Calculated properties

Compound & Space group & System & Theory & Remark & ΔE$_{f}$ [eV] \\
\hline
orthorhombic Ti$_3$NTe & No. 63 & neutral hydrogen in an interstitial position, supercell size: 30 atoms, reference: pure elements & DFT (PBEsol) & - & -0.42 \\
Zn8STe7 & R3m & neutral Te vacancy (site 5 of 7), 48-atom cell, from the pure elements & DFT (PBEsol) & doubtful: the cells may differ in a second way, such as a distortion that only some of them made, so their differences needn't come from the stated change & 3.09 \\
CaCdF$_{6}$Rb$_{2}$ & Fm$\bar{3}$m, No. 225 & neutral helium at an interstitial site, 40-atom cell, chemical potentials of the pure elements & SevenNet-0+D3(BJ) (machine-learned potential) & - & 0.54 \\
Cd3In2GeO8 & Cm & neutral Li interstitial, 28-atom cell, from the pure elements & hybrid DFT (HSE06) & doubtful: it includes the strain energy of another functional's geometry & -0.81 \\